Computed values

At the DFT (r2SCAN) level, RuCo2WP4 (P-6m2, no. 187) shows a computed SOC-corrected band gap of 0.00 eV.
At the DFT (r2SCAN) level, SnGa4Mg2 (P-1, no. 2) shows a computed SOC-corrected band gap of 0.00 eV.
According to hybrid DFT (HSE06), Sc6MgTe8 (Fm-3m, no. 225) has a computed SOC-corrected band gap of 0.00 eV.
According to DFT (r2SCAN), In6Au3Ba2 (P-62m, no. 189) has a computed SOC-corrected band gap of 0.00 eV.
According to r²SCAN+rVV10, PuPaTl2S4 (P2/m, no. 10) has a computed SOC-corrected band gap of 0.00 eV.
According to hybrid DFT (HSE06), Sn6As2TeSe3 (C2/m) has a computed SOC-corrected band gap of 0.00 eV.
According to DFT (r2SCAN), Sn6Ni6Sr (Immm, no. 71) has a computed SOC-corrected band gap of 0.00 eV.
According to DFT (r2SCAN), Ga3PtSc2 (Fmmm, no. 69) has a computed SOC-corrected band gap of 0.00 eV.
At the hybrid DFT (HSE06) level, AgTlFr2I6 (Fm-3m, no. 225) shows a computed SOC-corrected band gap of 0.00 eV.
According to hybrid DFT (HSE06), Y4CTe2S (P2/m, no. 10) has a computed SOC-corrected band gap of 0.00 eV.
At the r²SCAN+rVV10 level, UY3K4S8 (R-3m, no. 166) shows a computed SOC-corrected band gap of 0.16 eV.
According to hybrid DFT (HSE06), RhAgTe4 (P2/m, no. 10) has a computed SOC-corrected band gap of 0.00 eV.